Computed values

Crystal	Symmetry	Case	Functional	Remark	Frequency of resonant phonon scattering [THz]
3C-SiC	F-43m	interstitial As, charge +5	PBEsol (partly with r²SCAN force constants) + T-matrix	not checked against measurements; the defect's scattering is probably a little low; a weak resonance can come from the cell's size	4.9
diamond (carbon)	-	fluorine interstitial (F_{i}), neutral charge state with 1 unpaired electron	r²SCAN + T-matrix	not checked against measurements; leaves out scattering by the defect's spin or reorientation; rough, as an atom is too loosely held to be harmonic	2.9
beta-silicon nitride	-	titanium substituting for silicon (TiSi), electrically neutral	HSE06 (partly with r²SCAN force constants) + T-matrix	not checked against measurements; this method makes the pure crystal's conductivity far too high	5.3
boron nitride	F-43m, #216	nickel interstitial (Ni_{i}), electrically neutral	HSE06 (partly with r²SCAN force constants) + T-matrix	not checked against measurements	3.3
diamond cubic silicon	-	substitutional nitrogen impurity (NSi), net charge -1, off-centre N in the optimised geometry	PBEsol (partly with r²SCAN force constants) + T-matrix	not checked against measurements; from a small supercell, whose images affect the defect strongly; sensitive to a small gap between the defect's levels	2.4
α-Al2O3	R-3c	La on Al's site, neutral, La relaxed off the site	HSE06 (partly with r²SCAN force constants) + T-matrix	not checked against measurements	3.5
wurtzite AlN	P63mc	interstitial Cl, charge +1	PBEsol (partly with r²SCAN force constants) + T-matrix	not checked against measurements; the defect's scattering is probably a little low; a weak resonance can come from the cell's size	3.9
α-gallium nitride	-	arsenic substituting for gallium (AsGa), electrically neutral	PBEsol (partly with r²SCAN force constants) + T-matrix	not checked against measurements	3.1
ZB gallium arsenide	-	aluminum interstitial (Al_{i}), defect charge of +3	PBEsol (partly with r²SCAN force constants) + T-matrix	not checked against measurements; the defect's scattering is probably a little low; a weak resonance can come from the cell's size	3.9
diamond-cubic Ge	Fd-3m	P on Ge's site, charge +1	PBEsol (partly with r²SCAN force constants) + T-matrix	not checked against measurements; the host's gap nearly or wholly closes in this functional	3.3
indium gallium zinc oxide	R3m, #160	vacant O lattice site, ordered approximation, O position with 1 Zn + 3 In in the first coordination shell, net defect charge +2	PBEsol (partly with r²SCAN force constants) + T-matrix	not checked against measurements; the defect's scattering is probably a little low; a weak resonance can come from the cell's size; the real, disordered material conducts heat much less well; a lower structure may have been missed; this charge state may not be the stable one	2.2
zinc-blende indium phosphide	F-43m, #216	gallium substituting for indium (GaIn), electrically neutral	PBEsol (partly with r²SCAN force constants) + T-matrix	not checked against measurements	2.8
zinc-blende GeSi	-	zirconium substituting for silicon (ZrSi), ordered structure, neutral charge state, off-center Zr	HSE06 (partly with r²SCAN force constants) + T-matrix	not checked against measurements; from a small supercell, whose images affect the defect strongly; the real, disordered material conducts heat much less well	2.0
beta-Ga2O3	C2/m	As on O's site, threefold (two tetrahedral Ga neighbors) O site, charge +1	HSE06 (partly with r²SCAN force constants) + T-matrix	not checked against measurements; the defect's scattering is probably a little low; a weak resonance can come from the cell's size	2.0
B1 magnesium oxide	-	lead substituting for magnesium (PbMg), electrically neutral	HSE06 (partly with r²SCAN force constants) + T-matrix	not checked against measurements	2.9
wurtzite beryllium oxide	-	germanium substituting for beryllium (GeBe), defect charge of +2	PBEsol (partly with r²SCAN force constants) + T-matrix	not checked against measurements; the defect's scattering is probably a little low; a weak resonance can come from the cell's size	5.0
zinc-blende AlP	F-43m	Zn on Al's site, charge -1	HSE06 (partly with r²SCAN force constants) + T-matrix	not checked against measurements; the defect's scattering is probably a little low; a weak resonance can come from the cell's size	2.9